Crystal, Case, Theory, Remark, CQ(⁶³Cu) [MHz]
zincite (zinc oxide), "Cu substitutional on Zn paired with a H interstitial, charge +1, spin 1/2, about Cs symmetry, nucleus: Cu with 3 O at 1.84 to 1.90 Å and 1 H at 1.99 Å, part of the defect and with the most spin", PBEsol on HSE06 geometries, "not checked against measurements; rough, as it's sensitive to the k-mesh", -7.17